With HISS, we obtain for NaTi7Al4N4 (Aem2) (two widely spaced dopants) (remark: doubtful: it includes the strain energy of another functional's geometry) a binding energy Eb of the defect pair (negative for attraction) of -0.099 eV. With DFT-PBEsol, we obtain for a neutral As interstitial in Cs2Sr2AsBi (P4mm) (24-atom cell) a net spin magnetisation per cell of 1 μB and a highest spin moment of any atom of 0.175 μB. Calculations on Hf6C3O2 (C2/m) with DFT-PBEsol (remark: doubtful: two programs disagree under PBEsol) yield an E_f of -1.59 eV atom⁻¹. Calculations on the point defect Mo_Sc in Sc2AsS (R-3m) (sublattice concentration 1/14) with DFT (r2SCAN) yield a unit cell dimension a of 3.768 angstrom, a c of 18.38 angstrom, an avg. dopant–NN distance (6 neighbors) of 2.638 angstrom and a ΔV_atom/V_atom of -1.488 %.